Simulation summary

rhombohedral Cd₃InScO₆ (R3m) by DFT-r2SCAN (remark: doubtful: it includes the strain energy of another functional's geometry) -> formation energy -1.9 eV per atom
Nb3Ga2 (P4/mbm) by DFT (LDA) (remark: doubtful: it includes the strain energy of another functional's geometry) -> formation energy -0.4 eV per atom
BaSrDyTaO6 (F-43m) by SevenNet-0 (machine-learned potential) -> formation energy -3.2 eV per atom
tetragonal AgSn₂ (I4/mmm) by RPBE -> formation energy 0.1 eV per atom